Simulation summary

crystal & symmetry & functional & remark & result \\
\hline
Sr2AgPuO6 & C2/m & r²SCAN shifted to the HSE06 gap & - & refractive index at 589 nm (nearly perpendicular to the bc plane) 2.63; refractive index at 589 nm (at 18° from c) 3.18; refractive index at 589 nm (at 18° from b) 3.29 \\
TiMnSn & P63/mmc & r2SCAN & - & colour CIELAB (L*) 75; colour CIELAB (a*) -2; colour CIELAB (b*) 4; colour CIELAB (C*) 5 \\
Tl3Pu2VSe6 & C2/m & r²SCAN+rVV10 & - & states at the Fermi level 0.27 per eV per atom \\
K3BiPu2O9 & C2 & r²SCAN+U & - & energy above hull 38 meV/atom; density 6.49 g/cm³ \\
Zn$_{5}$Ti$_{2}$Si & Pbam & r2SCAN & - & electrons per atom (filled shells, Ti 3d) 3.5; band centre from the Fermi level (filled shells, Ti 3d) -1.67 eV; electrons per atom (filled shells, Zn 3d) 9.9; band centre from the Fermi level (filled shells, Zn 3d) -7.56 eV; electrons per atom (filled shells, Si 3p) 3.5; band centre from the Fermi level (filled shells, Si 3p) -3.70 eV \\
Rh$_{5}$NiSc$_{6}$ & Immm & r2SCAN & - & permittivity at 633 nm (ε1) -5.8; permittivity at 633 nm (ε2) 10 \\
NaCl-type lutetium monoselenide & - & r2SCAN & - & unscreened plasma energy of free electrons 6.85 eV; lowest plasmon 13.13 eV; plasmonic quality −ε1/ε2 at 633 nm 2.1; sunlight absorbed by an opaque piece 28 %; daylight through a 10 nm film 69 %; mean interband ε2 from 800 to 2500 nm 3.7 \\
FeAuAl2 & P4/mmm & r2SCAN & - & mean Bader charge (Fe) -0.76 e; mean Bader charge (Au) -2.41 e; mean Bader charge (Al) 1.58 e \\
WMn$_{2}$Ge & Pmmm & r2SCAN & With all its spins parallel, the crystal lies 26 meV per spin above this order in r2SCAN, which is far more than in the model. So its spins don't follow the model, and none of these values can be relied on & mean spins with what they induce (Mn) 2.32 μB \\
Y4Ni3Cu & Pmm2 & r2SCAN & - & states at the Fermi level 0.71 per eV per atom \\
CsSr2PaS5 & Immm & r²SCAN with spin–orbit coupling & - & valence spin splitting 0.00 meV; valence spin splitting coefficient α 0.00 eV Å; conduction spin splitting 0.00 meV; conduction spin splitting coefficient α 0.00 eV Å \\
GaAu$_{3}$Pd$_{6}$ & P2$_{1}$/m & r2SCAN & - & calculated band gap with spin-orbit coupling 0.00 eV \\